Calculated properties

## In$_{4}$Pd$_{5}$Zr(110) in P4/mmm, #123, 4.7 Å film
hybrid DFT (HSE06) results
work function: 4.27 eV

## MgCuAs in P63mc
DFT (PBEsol) results
lattice constant a: 4.089 Å
lattice constant c: 6.683 Å
density: 5.585 g/cm³
mean distance to the nearest neighbour: 2.535 Å
shortest distance between two atoms: 2.473 Å

## MgZn3Te4 in P3m1
PET-OMAD-S+D3(BJ) (machine-learned potential) results
formation energy: -0.41 eV/atom

## LaNiGe3 in I4mm, (100) surface, 4.4 Å film
hybrid DFT (HSE06) results
calculated band gap: 0.00 eV

## NbPt5Pd2 in I4/mmm, neutral Pt-on-Nb antisite, 32-atom cell, from the pure elements
hybrid DFT (HSE06) results
remark: doubtful: it includes the strain energy of another functional's geometry
formation energy: 3.32 eV

## ordered In$_{0.4}$Ga$_{0.6}$P$_{0.4}$Sb$_{0.6}$(010) in Cm, #8, 8.5 Å film
DFT (PBEsol) results
calculated smallest direct gap: 1.012 eV

## ScPt5Pd2 in I4/mmm
r2SCAN+SOC results
density of states within about 0.4 eV of the Fermi level: 0.873 states/eV per atom

## Cs2SrSn2S4 in C2/m, Tl substituting for Sn, 1 in 6
LMBJ results
calculated widest gap near the Fermi level: 1.562 eV
calculated gap between filled and empty levels: 0.000 eV

## LiZrPdIn in F-43m, Cd substituting for In, 1 in 8
PET-OMat-S+D3(BJ) (machine-learned potential) results
substitution energy: 0.72 eV

## BeTe in F-43m, Ru substituting for Be, 1 in 27
mBEEF results
net spin moment of the cell: 1.999 μB
largest spin moment on one atom: 1.367 μB

## S$_{3}$SeSnTi(110) in Imm2, #44, 5.0 Å film
DFT (PBEsol) results
surface energy: 0.34 J/m2

## La2SeF2Cl2 in R-3m, neutral La vacancy, 28-atom cell, from the pure elements
r2SCAN+D3(BJ)-ATM results
remark: doubtful: the cell, or its vacuum, may be too small for this result
formation energy: 10.50 eV